Computed values

Within DD-PBE0 on HSE06 geometries, a gold substitutional in Si (charge 0, spin 1/2, about C1 symmetry, nucleus: Au with 4 Si at 2.38 to 2.44 Å, part of the defect, 2.44 Å from the atom with the most spin) (remark: transition-metal guests' couplings missed their lab check; not the lowest state that a search found; the ground state is unsure; the orbital term is left out, and may be large) is found to have an isotropic ¹⁹⁷Au hyperfine coupling a of -30.3 MHz and an axial ¹⁹⁷Au hyperfine coupling b (A∥ = a + 2b) of -13.2 MHz.